Calculated properties

MACE-MPA-0 (machine-learned potential) gives AsAuCa2 (R3m) an arithmetic mean of the Voigt and Reuss shear moduli of 13.10 GPa, a Young's modulus (Voigt–Reuss–Hill average) of 34.89 GPa, a C11 of 54.90 GPa, a C12 of 27.74 GPa, a C13 of 20.37 GPa and a C33 of 64.36 GPa.
EV93 gives Ca4FeN2NiPt2 (I4/mmm) ((001) plane strained biaxially by +1.6%, remaining dimensions unchanged) a DOS near E_F (about ±0.2 eV) of 0.327 states/eV per atom, a spin polarisation in the vicinity of the Fermi level of 21.10 % and a maximum spin magnetic moment on a single atom of 2.192 μ_B.